[r2SCAN+rVV10] Co(0001) (clean surface), I atom (bonded to 3 Co of the surface) of reacted EtI (split into C2H5 (on Co) and I (on Co)), coverage 1.19 × 10¹⁴ cm⁻² (remark: other products may be lower): d_min(I_ads–Co_surf) = 2.63 angstrom, largest I(adsorbate)–Co(surface) bond distance = 2.65 angstrom, z − z(top heavy atom of the adsorbate-free surface) = 2.2 angstrom